* tetragonal BaNi5InP2 (space group P4/mmm): r2SCAN Re(ε) at 633 nm -3.1, optical dielectric constant (imaginary part, 633 nm) 13
* orthorhombic CdSiAsP (space group I2_12_12_1): r²SCAN shifted to the HSE06 gap real part of the refractive index for E ∥ a at 589 nm 3.62, refractive index nb at 589 nm 3.62, refractive index at 589 nm for light polarized along c 3.66
* Sc3AuO (space group I4/mcm): r2SCAN (remark: metallic, and in good metals electrons carry most of the heat) B/G 1.68, vl 5.58 km s⁻¹, transverse speed of sound 3.22 km s⁻¹, average sound velocity 3.57 km s⁻¹, Debye characteristic temperature 417 K, minimum lattice thermal conductivity 1.0 W m-1 K-1
* orthorhombic Ba2BiMgSe5 (space group Cmc2_1): r²SCAN+rVV10 bulk resistivity times mean free path along the axis where the product is largest 90.5 ×10⁻¹⁶ Ω m²
* trigonal KNiRuBr6 (space group P312): r²SCAN+U+rVV10 dNN(Ru–Br) 2.51 angstrom, dNN(Ni–Br) 2.55 angstrom, dNN(K–Br) 3.22 angstrom
* ScNb3C4 (space group Cmmm): r2SCAN lightness in the CIE L*a*b* color space 68, a* coordinate in CIELAB color space -3, yellowness (b*) -6, colour coordinate C* (CIELAB) 7
* orthorhombic TaNiRuPt (space group Pmmm): r2SCAN occupation n_5d per Pt atom 8.8, mean energy of the filled platinum 5d states measured from the Fermi level -4.39 eV
* orthorhombic Cu2SiSe3 (space group Imm2): r2SCAN compression modulus 72 GPa
* orthorhombic Sc5AuSb2 (space group Pbam): r2SCAN dNN(Sc–Au) 2.71 angstrom, dNN(Sc–Sb) 2.98 angstrom
* Na3Ni2RuO6 (space group C2/m): r²SCAN+U elastic stiffness C44 63.3 GPa, elastic stiffness C55 64.3 GPa, elastic stiffness C66 82.4 GPa, elastic stiffness C15 -9.2 GPa, elastic stiffness C25 11.3 GPa, elastic stiffness C35 1.5 GPa
* orthorhombic LiAgCaCl4 (space group Imma): r²SCAN + spin-orbit coupling r2SCAN band gap with spin-orbit coupling 3.83 eV
* triclinic TlHg2InBr4 (space group P1): r²SCAN+rVV10 electron effective mass me* at 8° to [1−10] 0.35 m₀, electron effective mass me* at 6° to [111] 0.85 m₀, electron effective mass me* at 5° to [11−1] 1.9 m₀